Calculated properties

compound, space group, functional, remark, result
trigonal Sn₃Bi₂, P3̄m1, PBE, doubtful, average DOS within approximately ±0.2 eV of the Fermi level 0.447 states/eV per atom
rhombohedral MgHfSb₂, R3̄m, PBE, -, average DOS within approximately ±0.2 eV of the Fermi level 0.315 states/eV per atom; avg. Fermi velocity v_F 6.076 10⁵ m/s
hexagonal YGaGe, P6̄2m, AM05, doubtful, average DOS within approximately ±0.2 eV of the Fermi level 0.347 states/eV per atom
TiWGe, P-62m, PBE, -, average DOS within approximately ±0.2 eV of the Fermi level 0.876 states/eV per atom